Computed values

| Compound | Functional | Remark | Harmonic free energy of adsorption at 10 Pa and 200 °C [eV] | Harmonic free energy of adsorption at 10 Pa and 300 °C [eV] | Harmonic free energy of adsorption at 10 Pa and 400 °C [eV] |
|---|---|---|---|---|---|
| MoOCl2 adsorbed on Mo(111) | optB88-vdW//rev-vdW-DF2 | the same calculation in rev-vdW-DF2 missed its lab check on binding energies | -4.95 | -4.65 | -4.35 |
| BCl3* on Ru(0001) | rev-vdW-DF2 | this method missed its lab check on binding energies | -0.45 | -0.21 | 0.03 |